| Crystal | System | Functional | Remark | Initial-state oxygen 1s core-electron binding energy minus its mean value in the film without defects [eV] | Initial-state O 1s core-level shift (CLS) from the same atom's binding energy in the pristine structure [eV] |
|---|---|---|---|---|---|
| a-InGaZnO$_{4}$ (cooling rate 270 K/ps) | O atom (bonded to 1 In and 2 Ga; 2.78 Å from the defect) at an O vacancy (charge +2; the missing O was bonded to 1 In, 1 Ga and 1 Zn; nearest metals Ga at 1.7 Å, Zn at 2.4 Å, In at 2.9 Å, Zn at 3.1 Å and In at 3.6 Å) | r2SCAN | not checked against measurements; a learned potential made the glass; the structure isn't a minimum in HSE06; without the cell's charged background, about 0.2 eV higher per unit of positive charge; with the core hole its sign may differ | 0.90 | -0.02 |